Relaxed structures from a DFT study of interstitial Li at the C core of the Frank partial of vacancy type in SiC (P63mc)

They can include metastable forms and reference structures, such as a clean host or a free molecule. Learned potentials proposed many of the starting structures, and made any amorphous part.

The defect in the dipole's cell (C360LiSi360, charge -1), relaxed in r2SCAN:
721
Lattice="15.9459 -19.0004 0.0069 16.0182 19.0004 0.1043 0 0 12.3107" pbc="T T T"
C 15.943 -9.073 0.031
C 14.217 -6.5 0.036
Si 15.996 -5.932 0.048
C 10.758 -3.747 0.039
Si 5.348 3.021 0.034
Si 7.106 5.762 0.04
C 19.492 -6.538 0.056
Si 21.246 -5.86 0.061
C 16.055 -4.064 0.065
C 21.265 -3.995 0.075
Si 12.583 -3.362 0.053
Si 17.813 -3.437 0.077
C 17.895 -1.565 0.102
C 12.74 -1.534 0.076
Si 11.029 -0.91 0.073
Si 16.155 -0.94 0.089
Si 21.367 -0.912 0.124
Si 9.193 0.944 0.111
C 11.028 0.887 0.078
C 16.133 0.926 0.105
Si 14.395 1.54 0.078
C 8.958 2.827 0.058
C 14.289 3.401 0.075
C 19.486 3.421 0.118
Si 10.714 3.719 0.062
Si 21.241 3.989 0.127
Si 16.026 4.052 0.092
C 10.677 5.587 0.06
C 21.269 5.848 0.101
C 16.006 5.927 0.086
Si 12.449 6.362 0.071
Si 17.767 6.572 0.095
C 12.467 8.244 0.068
C 17.77 8.466 0.089
Si 15.993 9.078 0.08
Si 19.538 1.551 0.173
C 21.274 0.916 0.269
C 25.256 0.461 1.349
Si 6.123 0.497 1.39
C 16.752 -16.74 1.528
C 13.224 -14.04 1.525
Si 15.021 -13.484 1.541
C 9.728 -11.11 1.534
Si 13.284 -10.828 1.548
C 7.95 -8.401 1.535
Si 11.524 -8.163 1.549
C 6.188 -5.662 1.527
Si 8.001 -5.209 1.522
C 8.036 -3.313 1.503
C 2.646 -2.881 1.509
Si 4.495 -2.262 1.529
Si 24.235 -1.105 1.531
Si 0.742 0.333 1.51
Si 27.178 0.528 1.498
Si 2.627 2.909 1.543
C 18.595 -14.169 1.557
Si 20.376 -13.457 1.572
C 15.04 -11.568 1.557
C 20.389 -11.544 1.578
Si 18.599 -10.973 1.571
C 18.601 -9.079 1.58
C 13.275 -8.941 1.558
C 23.929 -8.742 1.591
Si 16.834 -8.45 1.574
Si 22.124 -8.296 1.59
C 16.858 -6.565 1.586
C 22.127 -6.43 1.599
C 11.545 -6.289 1.56
Si 18.621 -5.932 1.596
Si 13.358 -5.846 1.575
Si 23.874 -5.709 1.592
C 18.663 -4.061 1.613
C 13.431 -4 1.592
C 23.852 -3.889 1.589
Si 15.207 -3.425 1.605
Si 20.41 -3.402 1.62
Si 9.851 -3.035 1.57
Si 25.505 -2.978 1.589
C 29.11 -2.937 1.584
C 15.315 -1.562 1.623
C 10.04 -1.203 1.623
Si 13.59 -0.93 1.611
Si 18.746 -0.937 1.649
C 4.375 -0.307 1.554
C 30.862 -0.305 1.588
C 13.593 0.915 1.612
Si 11.852 1.489 1.595
C 6.265 2.458 1.588
C 27.354 2.517 1.583
Si 29.174 3.025 1.607
Si 8.014 3.325 1.587
C 11.675 3.308 1.596
C 16.891 3.436 1.636
Si 23.869 3.797 1.577
Si 13.405 3.98 1.612
C 8.015 5.232 1.584
C 23.926 5.64 1.597
C 13.368 5.833 1.612
C 18.636 5.932 1.637
Si 25.747 5.997 1.617
Si 9.768 6.092 1.595
Si 15.122 6.533 1.622
Si 20.411 6.51 1.638
C 9.796 7.978 1.595
Si 7.982 8.38 1.585
C 15.124 8.42 1.618
C 20.417 8.391 1.632
Si 23.992 8.716 1.63
Si 13.33 8.936 1.607
Si 18.659 9.085 1.628
C 13.324 10.837 1.6
C 18.652 10.986 1.624
Si 11.516 11.294 1.592
Si 22.216 11.427 1.632
Si 16.869 11.64 1.613
C 11.502 13.21 1.587
C 16.856 13.563 1.606
Si 13.225 14.085 1.588
Si 18.662 14.193 1.617
Si 14.971 16.755 1.592
C 20.505 -1.542 1.655
C 8.827 -0.093 1.704
C 18.698 0.927 1.698
Si 16.96 1.559 1.654
C 22.084 3.358 1.671
Si 18.635 4.056 1.652
Si 22.164 1.515 1.849
C 7.435 -0.517 2.26
Si 24.473 1.272 2.833
C 14.021 -16.691 3.042
Si 15.85 -16.089 3.065
C 15.899 -14.163 3.081
Si 17.695 -13.534 3.097
Si 12.374 -13.301 3.065
C 17.712 -11.618 3.108
C 12.381 -11.391 3.084
Si 15.939 -10.963 3.099
Si 21.258 -10.86 3.122
Si 10.634 -10.577 3.074
C 15.942 -9.071 3.109
C 21.257 -8.977 3.127
C 10.606 -8.691 3.083
Si 14.186 -8.372 3.1
Si 19.477 -8.422 3.123
Si 24.804 -8.039 3.132
Si 8.853 -7.85 3.072
C 14.216 -6.499 3.112
C 19.491 -6.537 3.134
C 24.807 -6.168 3.131
C 8.85 -5.953 3.076
Si 15.996 -5.931 3.125
Si 21.245 -5.86 3.14
Si 10.68 -5.586 3.095
Si 26.529 -5.271 3.132
Si 5.357 -4.896 3.065
C 16.055 -4.063 3.142
C 10.746 -3.731 3.111
Si 12.579 -3.354 3.129
Si 23.001 -3.315 3.126
C 26.498 -3.342 3.128
C 5.386 -2.936 3.071
Si 7.226 -2.334 3.082
Si 28.159 -2.337 3.115
C 12.76 -1.531 3.148
C 23.164 -1.419 3.1
Si 11.06 -0.888 3.139
C 1.66 -0.306 3.05
C 28.045 -0.274 3.064
Si 3.486 0.339 3.073
Si 29.936 0.355 3.117
C 11.131 0.91 3.143
Si 9.339 1.057 3.129
C 3.539 2.284 3.082
C 8.979 2.877 3.123
Si 5.337 3.031 3.102
C 24.688 3.089 3.096
Si 26.534 3.32 3.128
Si 10.732 3.738 3.137
C 5.338 4.961 3.107
C 10.684 5.598 3.136
Si 7.099 5.77 3.12
Si 23.068 6.325 3.146
Si 12.454 6.367 3.148
C 7.121 7.673 3.123
C 12.468 8.247 3.146
Si 10.66 8.677 3.135
C 10.667 10.56 3.13
Si 14.181 11.551 3.139
C 14.156 13.493 3.131
Si 15.941 14.192 3.141
C 15.907 16.121 3.136
C 21.265 -3.995 3.153
Si 17.813 -3.437 3.155
C 17.896 -1.565 3.181
Si 16.156 -0.94 3.169
Si 21.367 -0.912 3.202
C 16.134 0.926 3.188
Si 14.395 1.541 3.164
C 14.289 3.402 3.156
C 19.486 3.421 3.196
Si 21.241 3.99 3.204
Si 16.027 4.053 3.171
C 26.594 5.24 3.153
C 21.27 5.848 3.178
C 16.007 5.927 3.164
Si 17.767 6.573 3.173
C 23.073 8.195 3.163
C 17.769 8.467 3.166
Si 21.324 8.963 3.168
Si 15.994 9.08 3.157
C 21.314 10.853 3.169
C 15.981 10.984 3.15
Si 19.556 11.608 3.162
C 19.558 13.534 3.159
Si 17.737 16.765 3.153
C 21.273 0.916 3.347
Si 19.537 1.551 3.252
C 7.433 -0.512 3.976
C 25.256 0.461 4.428
C 8.821 -0.094 4.547
C 16.751 -16.74 4.607
C 18.595 -14.169 4.638
C 13.224 -14.04 4.603
Si 15.021 -13.484 4.62
C 15.04 -11.568 4.635
C 9.728 -11.11 4.609
Si 13.284 -10.828 4.625
C 13.275 -8.941 4.634
C 7.95 -8.401 4.604
Si 11.524 -8.163 4.623
C 11.545 -6.288 4.63
Si 13.358 -5.846 4.649
C 6.189 -5.661 4.606
Si 8.002 -5.21 4.628
C 2.647 -2.879 4.596
Si 4.497 -2.259 4.607
Si 24.235 -1.105 4.61
C 4.377 -0.302 4.596
Si 0.741 0.332 4.581
Si 27.177 0.528 4.577
C 6.264 2.463 4.622
Si 2.627 2.908 4.617
Si 20.376 -13.458 4.652
C 20.389 -11.545 4.661
Si 18.599 -10.973 4.652
C 18.601 -9.079 4.658
C 23.929 -8.742 4.67
Si 16.834 -8.45 4.652
Si 22.124 -8.296 4.669
C 16.858 -6.565 4.663
C 22.127 -6.43 4.677
Si 18.621 -5.932 4.674
Si 23.874 -5.709 4.671
C 18.663 -4.061 4.691
C 13.431 -4 4.666
C 23.852 -3.889 4.667
Si 15.207 -3.425 4.681
Si 20.41 -3.402 4.698
C 8.039 -3.313 4.663
Si 9.854 -3.036 4.652
Si 25.505 -2.978 4.667
C 29.11 -2.937 4.661
C 15.315 -1.562 4.704
C 20.505 -1.542 4.733
C 10.039 -1.204 4.651
Si 13.59 -0.93 4.692
Si 18.746 -0.937 4.728
C 30.861 -0.305 4.665
C 13.592 0.915 4.709
Si 11.852 1.49 4.694
Si 16.959 1.559 4.736
C 27.354 2.517 4.661
Si 29.174 3.025 4.686
Si 8.013 3.326 4.654
C 11.675 3.308 4.682
C 16.891 3.436 4.715
C 22.084 3.358 4.748
Si 23.869 3.797 4.654
Si 13.405 3.98 4.694
Si 18.635 4.056 4.73
C 8.015 5.233 4.66
C 23.926 5.64 4.673
C 13.368 5.833 4.69
C 18.636 5.931 4.715
Si 25.747 5.997 4.693
Si 9.768 6.092 4.672
Si 15.122 6.533 4.7
Si 20.411 6.51 4.714
C 9.796 7.978 4.673
Si 7.982 8.38 4.664
C 15.124 8.42 4.695
C 20.417 8.391 4.706
Si 23.992 8.716 4.702
Si 13.33 8.936 4.686
Si 18.659 9.085 4.703
C 13.324 10.837 4.678
C 18.652 10.986 4.698
Si 11.516 11.294 4.67
Si 22.216 11.427 4.708
Si 16.869 11.64 4.689
C 11.502 13.21 4.664
C 16.856 13.563 4.683
Si 13.225 14.085 4.666
Si 18.662 14.194 4.695
Si 14.971 16.755 4.668
Si 6.12 0.503 4.81
C 18.698 0.927 4.778
Si 22.164 1.515 4.927
Si 24.472 1.273 5.911
C 14.023 -16.692 6.121
Si 15.853 -16.09 6.145
Si 12.374 -13.303 6.143
Si 8.861 -7.881 6.144
C 8.867 -6.005 6.148
Si 5.346 -4.932 6.147
C 1.65 -0.313 6.124
C 28.048 -0.274 6.143
Si 3.459 0.325 6.133
Si 9.19 0.942 6.144
C 15.9 -14.165 6.16
Si 17.697 -13.538 6.177
C 17.713 -11.621 6.187
C 12.383 -11.394 6.161
Si 15.939 -10.965 6.178
Si 21.26 -10.865 6.204
Si 10.638 -10.584 6.151
C 15.943 -9.073 6.186
C 21.258 -8.981 6.206
C 10.613 -8.703 6.158
Si 14.187 -8.374 6.177
Si 19.478 -8.423 6.201
Si 24.804 -8.04 6.21
C 14.217 -6.5 6.187
C 19.492 -6.538 6.212
C 24.808 -6.169 6.209
Si 15.996 -5.932 6.202
Si 21.246 -5.86 6.218
Si 10.687 -5.604 6.168
Si 26.529 -5.271 6.209
C 16.055 -4.064 6.219
C 21.265 -3.995 6.231
C 10.759 -3.747 6.184
Si 12.583 -3.361 6.204
Si 17.813 -3.437 6.233
Si 23.001 -3.315 6.204
C 26.498 -3.342 6.205
C 5.389 -2.972 6.167
Si 28.16 -2.337 6.193
C 12.738 -1.534 6.219
C 23.164 -1.419 6.178
Si 11.027 -0.91 6.203
Si 16.155 -0.94 6.248
Si 29.942 0.355 6.196
C 11.026 0.887 6.207
Si 14.395 1.54 6.249
C 3.544 2.273 6.158
C 8.957 2.827 6.186
Si 5.347 3.022 6.17
C 24.688 3.089 6.174
Si 26.534 3.319 6.206
C 14.289 3.401 6.237
Si 10.713 3.719 6.211
C 5.346 4.947 6.189
C 26.594 5.239 6.23
C 10.677 5.587 6.213
Si 7.105 5.762 6.199
C 16.006 5.927 6.243
Si 23.069 6.324 6.222
Si 12.449 6.362 6.225
Si 17.767 6.572 6.25
C 7.123 7.667 6.202
C 12.467 8.244 6.223
C 23.074 8.193 6.236
C 17.769 8.466 6.242
Si 10.66 8.675 6.213
Si 21.323 8.956 6.242
Si 15.993 9.078 6.234
C 10.667 10.559 6.208
C 21.311 10.844 6.241
C 15.981 10.982 6.227
Si 14.181 11.55 6.217
Si 19.552 11.598 6.239
C 14.154 13.491 6.208
C 19.55 13.52 6.237
Si 15.939 14.19 6.218
C 15.902 16.118 6.213
Si 17.728 16.757 6.229
Si 7.269 -2.567 6.333
C 17.895 -1.565 6.261
Si 21.367 -0.912 6.28
C 16.133 0.926 6.272
Si 19.538 1.551 6.331
C 19.486 3.421 6.274
Si 21.241 3.989 6.281
Si 16.026 4.053 6.251
C 21.269 5.848 6.254
C 21.273 0.916 6.425
Si 6.108 0.405 7.163
C 7.43 -0.927 7.524
C 25.257 0.461 7.505
C 16.759 -16.743 7.686
C 18.6 -14.178 7.717
C 13.224 -14.042 7.681
Si 15.021 -13.485 7.697
Si 20.385 -13.478 7.738
C 15.04 -11.57 7.712
C 20.393 -11.558 7.741
C 9.73 -11.115 7.687
Si 18.601 -10.979 7.73
Si 13.286 -10.831 7.703
C 18.603 -9.083 7.736
C 13.278 -8.944 7.712
C 23.93 -8.745 7.748
Si 16.835 -8.452 7.729
C 7.951 -8.418 7.682
Si 22.125 -8.297 7.747
Si 11.527 -8.172 7.7
C 16.858 -6.566 7.741
C 11.551 -6.298 7.708
Si 13.362 -5.85 7.726
C 6.186 -5.699 7.684
Si 23.875 -5.709 7.748
Si 8.023 -5.333 7.705
C 13.435 -4.003 7.742
C 23.853 -3.889 7.744
C 8.084 -3.505 7.747
Si 9.874 -3.096 7.731
Si 25.505 -2.978 7.745
C 2.633 -2.892 7.67
C 29.11 -2.937 7.739
Si 4.473 -2.293 7.686
C 10.04 -1.252 7.746
Si 24.235 -1.105 7.687
C 4.4 -0.334 7.658
C 30.87 -0.305 7.746
C 8.802 -0.21 7.681
Si 0.758 0.33 7.668
Si 27.178 0.527 7.654
C 6.297 2.359 7.697
C 27.354 2.516 7.738
Si 2.638 2.899 7.699
Si 8.02 3.29 7.723
Si 23.869 3.796 7.731
C 8.019 5.209 7.736
Si 9.767 6.084 7.749
Si 7.982 8.376 7.743
Si 11.516 11.294 7.748
C 11.503 13.21 7.742
Si 13.225 14.085 7.743
Si 14.971 16.754 7.747
C 22.128 -6.431 7.755
Si 18.621 -5.933 7.752
C 18.663 -4.061 7.769
Si 15.208 -3.426 7.758
Si 20.409 -3.402 7.776
C 15.305 -1.561 7.779
C 20.504 -1.542 7.811
Si 13.575 -0.935 7.765
Si 18.745 -0.937 7.806
C 13.557 0.911 7.776
Si 11.803 1.474 7.753
Si 16.959 1.559 7.815
Si 29.174 3.025 7.763
C 11.66 3.295 7.756
C 16.891 3.436 7.793
C 22.084 3.358 7.826
Si 13.395 3.973 7.77
Si 18.635 4.055 7.808
C 23.926 5.639 7.751
C 13.362 5.828 7.767
C 18.636 5.931 7.792
Si 25.747 5.994 7.771
Si 15.118 6.53 7.778
Si 20.411 6.508 7.791
C 9.796 7.973 7.75
C 15.123 8.418 7.773
C 20.417 8.388 7.784
Si 23.991 8.705 7.779
Si 13.329 8.934 7.763
Si 18.658 9.081 7.781
C 13.324 10.836 7.756
C 18.65 10.98 7.776
Si 22.208 11.401 7.786
Si 16.867 11.636 7.767
C 16.852 13.558 7.76
Si 18.655 14.183 7.773
C 18.698 0.927 7.857
Si 22.165 1.515 8.004
Si 24.473 1.272 8.988
C 14.024 -16.692 9.198
Si 15.854 -16.091 9.221
C 15.9 -14.166 9.236
Si 12.375 -13.305 9.221
C 12.385 -11.397 9.239
Si 10.641 -10.591 9.23
C 10.62 -8.714 9.238
Si 8.868 -7.91 9.228
C 8.883 -6.05 9.232
Si 5.342 -4.949 9.22
C 5.371 -2.997 9.225
Si 7.258 -2.575 9.227
C 1.698 -0.313 9.207
C 28.048 -0.274 9.219
Si 3.547 0.327 9.228
C 3.562 2.259 9.238
Si 17.697 -13.54 9.252
C 17.712 -11.623 9.263
Si 15.939 -10.966 9.255
Si 21.263 -10.868 9.278
C 15.944 -9.074 9.264
C 21.26 -8.983 9.282
Si 14.187 -8.375 9.256
Si 19.479 -8.425 9.278
Si 24.805 -8.041 9.287
C 14.217 -6.501 9.267
C 19.492 -6.54 9.29
C 24.808 -6.17 9.287
Si 15.996 -5.933 9.281
Si 21.246 -5.86 9.295
Si 10.695 -5.623 9.25
Si 26.529 -5.271 9.287
C 16.054 -4.064 9.297
C 21.265 -3.996 9.309
C 10.771 -3.766 9.266
Si 12.591 -3.37 9.284
Si 17.812 -3.437 9.31
Si 23.001 -3.315 9.281
C 26.498 -3.342 9.283
Si 28.16 -2.337 9.271
C 17.891 -1.564 9.337
C 12.74 -1.542 9.303
C 23.164 -1.419 9.255
Si 11.029 -0.931 9.293
Si 16.149 -0.94 9.324
Li 7.129 -0.177 9.263
Si 29.942 0.354 9.272
C 11.029 0.867 9.297
C 16.122 0.926 9.343
Si 9.222 0.958 9.285
Si 14.377 1.537 9.319
C 8.958 2.826 9.277
Si 5.375 2.933 9.257
C 24.687 3.089 9.252
Si 26.534 3.319 9.284
C 14.283 3.399 9.311
Si 10.714 3.722 9.292
Si 16.023 4.051 9.327
C 5.363 4.899 9.263
C 26.594 5.238 9.308
C 10.676 5.586 9.291
Si 7.109 5.744 9.275
C 21.269 5.848 9.333
C 16.004 5.925 9.32
Si 23.069 6.322 9.302
Si 12.449 6.361 9.303
Si 17.766 6.571 9.328
C 7.124 7.656 9.278
C 12.467 8.243 9.301
C 23.074 8.19 9.318
C 17.769 8.464 9.321
Si 10.659 8.673 9.291
Si 21.322 8.95 9.324
Si 15.993 9.077 9.313
C 10.667 10.557 9.286
C 21.309 10.834 9.324
C 15.98 10.98 9.306
Si 14.181 11.549 9.295
Si 19.549 11.591 9.317
C 14.154 13.491 9.286
C 19.545 13.511 9.314
Si 15.939 14.19 9.296
C 15.904 16.119 9.291
Si 17.732 16.758 9.308
Si 21.368 -0.912 9.357
Si 19.54 1.551 9.407
C 19.487 3.421 9.352
Si 21.242 3.989 9.359
C 21.276 0.916 9.502
C 25.256 0.461 10.582
C 8.083 -3.498 10.725
C 2.635 -2.89 10.745
Si 0.758 0.33 10.734
Si 27.178 0.527 10.731
C 16.759 -16.743 10.759
C 18.6 -14.178 10.789
C 13.224 -14.042 10.758
Si 15.021 -13.485 10.774
Si 20.385 -13.479 10.798
C 15.04 -11.57 10.79
C 20.393 -11.558 10.808
C 9.73 -11.115 10.767
Si 18.601 -10.979 10.804
Si 13.286 -10.831 10.781
C 18.603 -9.083 10.813
C 13.278 -8.944 10.791
C 23.93 -8.745 10.824
Si 16.835 -8.452 10.807
C 7.951 -8.418 10.768
Si 22.125 -8.297 10.823
Si 11.527 -8.172 10.783
C 16.858 -6.566 10.819
C 22.128 -6.431 10.832
C 11.551 -6.298 10.794
Si 18.621 -5.933 10.829
Si 13.361 -5.85 10.808
C 6.186 -5.698 10.759
Si 23.875 -5.709 10.825
Si 8.023 -5.329 10.755
C 18.663 -4.061 10.846
C 13.435 -4.003 10.826
C 23.853 -3.889 10.822
Si 15.208 -3.426 10.838
Si 9.874 -3.094 10.801
Si 25.505 -2.978 10.823
C 29.11 -2.937 10.816
Si 4.478 -2.291 10.76
C 10.043 -1.251 10.838
Si 24.235 -1.105 10.765
Si 13.575 -0.935 10.848
C 4.41 -0.33 10.802
C 30.871 -0.305 10.818
Si 11.803 1.473 10.845
C 6.299 2.363 10.822
C 27.354 2.516 10.816
Si 2.638 2.899 10.772
Si 29.174 3.025 10.84
Si 8.021 3.291 10.827
C 11.66 3.295 10.832
Si 23.869 3.796 10.81
Si 13.395 3.973 10.847
C 8.02 5.209 10.819
C 23.926 5.639 10.83
C 13.362 5.828 10.845
Si 9.767 6.085 10.829
C 9.796 7.973 10.828
Si 7.982 8.376 10.817
Si 13.329 8.934 10.841
C 13.324 10.836 10.833
Si 11.516 11.294 10.825
Si 16.867 11.636 10.845
C 11.503 13.21 10.82
C 16.852 13.559 10.838
Si 13.225 14.085 10.821
Si 18.656 14.184 10.849
Si 14.971 16.755 10.824
Si 20.409 -3.402 10.853
C 15.305 -1.561 10.858
C 20.504 -1.542 10.888
Si 18.745 -0.937 10.881
C 8.806 -0.205 10.878
C 13.557 0.911 10.854
C 18.698 0.927 10.93
Si 16.96 1.559 10.886
C 16.891 3.436 10.868
C 22.084 3.358 10.904
Si 18.635 4.055 10.885
C 18.636 5.931 10.87
Si 25.747 5.994 10.85
Si 15.118 6.53 10.856
Si 20.411 6.508 10.871
C 15.123 8.418 10.851
C 20.417 8.388 10.866
Si 23.991 8.705 10.863
Si 18.658 9.081 10.861
C 18.649 10.98 10.856
Si 22.208 11.402 10.864
C 7.432 -0.914 11.01
Si 22.165 1.515 11.083
Si 6.11 0.412 11.346
Si 7.266 -2.567 12.138
Si 24.473 1.273 12.066
C 14.024 -16.691 12.274
Si 15.853 -16.09 12.296
C 15.9 -14.165 12.312
Si 17.697 -13.538 12.327
Si 12.374 -13.303 12.298
C 17.713 -11.621 12.339
C 12.383 -11.394 12.317
Si 15.939 -10.965 12.332
Si 10.637 -10.584 12.308
C 10.613 -8.703 12.318
Si 14.187 -8.374 12.334
Si 8.861 -7.88 12.311
C 8.866 -6.003 12.316
Si 10.686 -5.604 12.332
Si 5.345 -4.933 12.294
C 5.387 -2.975 12.285
Si 28.16 -2.337 12.348
C 23.164 -1.419 12.333
C 1.652 -0.313 12.287
C 28.049 -0.274 12.296
Si 3.461 0.325 12.32
Si 29.942 0.355 12.348
C 3.545 2.273 12.318
C 24.688 3.089 12.33
C 5.346 4.946 12.337
Si 21.26 -10.865 12.352
C 21.258 -8.981 12.358
Si 19.478 -8.423 12.355
Si 24.804 -8.04 12.364
C 24.808 -6.169 12.364
Si 26.529 -5.271 12.365
Si 23.001 -3.315 12.359
C 26.498 -3.342 12.361
Si 26.534 3.319 12.361
C 26.594 5.239 12.387
Si 23.068 6.324 12.381
C 7.123 7.666 12.354
C 23.074 8.193 12.4
Si 10.66 8.675 12.368
Si 21.323 8.956 12.405
C 10.667 10.559 12.363
C 21.311 10.844 12.406
C 15.981 10.982 12.384
Si 14.181 11.55 12.373
Si 19.552 11.598 12.395
C 14.154 13.491 12.364
C 19.549 13.52 12.39
Si 15.939 14.19 12.374
C 15.902 16.118 12.369
Si 17.729 16.758 12.386
